Q: What does DFT (r2SCAN) give for the (100) surface of Mg$_{4}$HgS$_{5}$ (magnesium mercury sulfide) (I4/m)?
A: The surface energy γ is 0.5 J/m².

Task: estimate the DFT (r2SCAN) result for intermetallic AgAu$_{7}$Al$_{2}$(112) (I4/mmm).
Answer: surface energy γ 0.9 J/m²

Q: What does r²SCAN+rVV10 give for the (101) surface of NiGa2 (I4/mmm) (no spin)?
A: The surface energy γ is 1.5 J/m².

Task: estimate the r²SCAN+rVV10 result for the (11-21) surface of In$_{2}$BiSe (indium bismuth selenide) (P-3m1).
Answer: surface energy γ 0.4 J/m²

Q: What does DFT (r2SCAN) give for the (100) surface of BaMg2RhH8 (P42/mmc)?
A: The surface energy γ is 0.6 J/m².

Q: What does DFT (r2SCAN) give for intermetallic Zr$_{2}$FeCo$_{3}$(10-17) (R-3m)?
A: The surface energy γ is 2.4 J/m².

Q: What does DFT (r2SCAN) give for intermetallic Ta$_{5}$Mn$_{4}$Ru(001) (P4/mmm) (NM calculation)?
A: The surface energy γ is 2.8 J/m².

Task: estimate the DFT (r2SCAN) result for the (0001) surface of MnCoCuGe$_{2}$ (manganese cobalt copper germanide) (P3m1).
Answer: surface energy γ 1.3 J/m²

Task: estimate the r²SCAN+rVV10 result for C$_{6}$O$_{2}$F$_{4}$(012) (P2$_{1}$/c).
Answer: surface energy γ 0.2 J/m²

Q: What does DFT (r2SCAN) give for AuSiP(10-11) (R3m) (remark: may be polar)?
A: The surface energy γ is 1.1 J/m².

Q: What does DFT (r2SCAN) give for the (331) surface of KSrCeSbO6 (F-43m) (remark: may be polar)?
A: The surface energy γ is 1.4 J/m².

Q: What does DFT (r2SCAN) give for the (01-11) surface of ScCrTeO6 (P321) (remark: may be polar)?
A: The surface energy γ is 1.4 J/m².